Calculated properties

* AlTi$_{2}$B$_{6}$ (space group P6/mmm): r2SCAN meta-GGA minimum B–B interatomic distance 1.73 Å, Al–B nearest-neighbor distance 2.37 Å, Ti–B nearest-neighbor distance 2.37 Å
* C48H26S2 (space group C2): r2SCAN+rVV10 C–H nearest-neighbor distance 1.08 Å, minimum C–C interatomic distance 1.21 Å, C–S nearest-neighbor distance 1.73 Å
* Rb2SrAg2H6 (space group R-3m): r2SCAN meta-GGA Ag–H nearest-neighbor distance 1.78 Å, Sr–H nearest-neighbor distance 2.43 Å, Rb–H nearest-neighbor distance 3.05 Å
* MnNi9Cu2 (space group P4/mmm): r2SCAN meta-GGA Ni–Cu nearest-neighbor distance 2.47 Å, minimum Ni–Ni interatomic distance 2.47 Å, Mn–Ni nearest-neighbor distance 2.48 Å
* HgRb$_{2}$Cs$_{2}$Sb$_{2}$ (space group R-3m): r2SCAN+rVV10 Hg–Sb nearest-neighbor distance 2.65 Å, Cs–Sb nearest-neighbor distance 3.82 Å, Rb–Sb nearest-neighbor distance 3.82 Å
* HgSmRbTe$_{3}$ (space group Cmcm): r2SCAN+rVV10 Hg–Te nearest-neighbor distance 2.79 Å, Sm–Te nearest-neighbor distance 3.16 Å, Rb–Te nearest-neighbor distance 3.66 Å
* OsGdB$_{4}$ (space group Pbam): r2SCAN meta-GGA minimum B–B interatomic distance 1.71 Å, Os–B nearest-neighbor distance 2.26 Å, Gd–B nearest-neighbor distance 2.66 Å
* VS$_{2}$ (space group C2/m): r2SCAN+rVV10 V–S nearest-neighbor distance 2.34 Å
* C8H12CdCl2N6O6 (space group P-1): r2SCAN+rVV10 minimum C–C interatomic distance 1.37 Å, Cd–N nearest-neighbor distance 2.31 Å, Cd–O nearest-neighbor distance 2.33 Å, H–Cl nearest-neighbor distance 2.42 Å, Cd–Cl nearest-neighbor distance 2.59 Å
* ErNd$_{2}$Cs$_{3}$Se$_{6}$ (space group C2/m): r2SCAN+rVV10 Er–Se nearest-neighbor distance 2.87 Å, Nd–Se nearest-neighbor distance 2.97 Å, Cs–Se nearest-neighbor distance 3.56 Å
* BiInAg (space group F-43m): r2SCAN+rVV10 Ag–Bi nearest-neighbor distance 2.95 Å, Ag–In nearest-neighbor distance 2.95 Å
* NpLiNaF$_{6}$ (space group P-31c): r2SCAN meta-GGA Li–F nearest-neighbor distance 2.04 Å, Np–F nearest-neighbor distance 2.17 Å, Na–F nearest-neighbor distance 2.31 Å